Na5Bi4Te (space group Pmmm)
functional: optB86b-vdW
net spin moment: 0.0 Bohr magnetons per atom

CsBr2F (space group P4mm)
functional: r2SCAN+rVV10
net spin moment: 0.0 Bohr magnetons per atom